Calculated properties

* α-quartz SiO₂(10-10) with 7.6 × 10¹⁴ vicinal silanols cm⁻², etch step (*O)2SiF2 + H2O(g) → (*O)SiF2(OH) + *OH (H2O breaking the Si-O back bond; once the site has reacted with 1 HF), cell area 1.31 nm²: transition-state theory on rev-vdW-DF2//r²SCAN+rVV10 (remark: r2SCAN+rVV10 missed its lab check on barriers; a higher saddle may lie on the way) log10 of the rate of passage through the TS in s⁻¹ per free site from the gas-phase reactant at 1 Torr and 25 °C -7.0, log10 of the rate of passage through the TS in s⁻¹ per free site from the gas-phase reactant at 1 Torr and 250 °C -3.4, log10 of the rate of passage through the TS in s⁻¹ per free site from the gas-phase reactant at 1 Torr and 600 °C -1.4, base-10 logarithm of the first-order rate constant in s⁻¹ for reaction of the adsorbed reactant at 25 °C -6.9, base-10 logarithm of the first-order rate constant in s⁻¹ for reaction of the adsorbed reactant at 250 °C 1.1, base-10 logarithm of the first-order rate constant in s⁻¹ for reaction of the adsorbed reactant at 600 °C 5.3
* H-passivated Ge(001)-(2×1), reaction CH3(g) + H* → CH4(g) (abstraction by a radical) at a surface Ge atom, 2.56 nm² supercell: transition-state theory on HSE06-D3(BJ)//r²SCAN+rVV10 with a CCSD(T) cluster correction (remark: r2SCAN+rVV10 missed its lab check on barriers) log rate (base 10, s⁻¹ per free site) with the gas at 1 Torr as the initial state, at 300 °C 3.8, log rate (base 10, s⁻¹ per free site) with the gas at 1 Torr as the initial state, at 400 °C 3.9, log rate (base 10, s⁻¹ per free site) with the gas at 1 Torr as the initial state, at 500 °C 4.0